We ran r²SCAN on HSE06 geometries on an Al–H defect pair (Al_{La}–H_{i}) in A-type lanthanum oxide (charge 0, spin 1/2, about C1 symmetry, nucleus: La with 7 O at 2.41 to 2.99 Å, 3.8 Å from the atom with the most spin) (remark: this charge is never the stable one; the cell is far too small for this state; the isotropic part lacks core polarization) and found that its isotropic part of the ¹³⁹La hyperfine tensor is 35.8 MHz and its axial component T of the ¹³⁹La A-tensor (A∥ = a_iso + 2T) is 9.57 MHz.